DFT results

formula & space group & functional & remark & result \\
\hline
BN & Fmm2 & r2SCAN+rVV10 & no self-trapped carrier was found & hole self-trapping energy 0.00 eV \\
Cu2B2Se3S & C2 & r²SCAN & no self-trapped carrier was found & hole self-trapping energy 0.00 eV \\
ordered Cd$_{0.75}$Zn$_{0.25}$Se & No. 215 & r2SCAN+rVV10 & no self-trapped carrier was found & hole self-trapping energy 0.00 eV \\
YLa$_{3}$O$_{6}$ & No. 206 & r²SCAN & - & hole self-trapping energy 0.32 eV; separation between the STH level and the top of the valence band 1.35 eV \\
Zn2InPN4 & Pc & r²SCAN & no self-trapped carrier was found & hole self-trapping energy 0.00 eV \\
ordered MgSe$_{0.5}$S$_{0.5}$ & No. 166 & r²SCAN & no self-trapped carrier was found & hole self-trapping energy 0.00 eV \\
Sn$_{3}$BaO$_{4}$ & No. 190 & r²SCAN & no self-trapped carrier was found & hole self-trapping energy 0.00 eV \\
BaGa2O4 & P63 & r²SCAN & - & hole self-trapping energy 0.803 eV; separation between the STH level and the top of the valence band 2.09 eV \\
Al2AsP & P-4m2 & r²SCAN & no self-trapped carrier was found & hole self-trapping energy 0.00 eV \\
Ti(CO3)2 & Pa-3 & r2SCAN+rVV10 & - & hole self-trapping energy 0.537 eV; separation between the STH level and the top of the valence band 1.70 eV \\
Cd$_{2}$CaTe$_{3}$ & No. 9 & r2SCAN+rVV10 & no self-trapped carrier was found & hole self-trapping energy 0.00 eV \\
AgMg2GaTe4 & Pmn21 & r²SCAN & no self-trapped carrier was found & hole self-trapping energy 0.00 eV \\